We ran PBEsol on HSE06 geometries on a pair made of gallium on the silicon site and oxygen on the carbon site (Ga_Si–O_C) in 4H-SiC (4H polytype, charge 0, spin 1/2, on the hexagonal site of Si and the quasi-cubic site of C, about C1 symmetry, nucleus: Si with 3 C at 1.85 Å, with the most spin) and found that its Voronoi spin population of the atom is 0.292 electrons.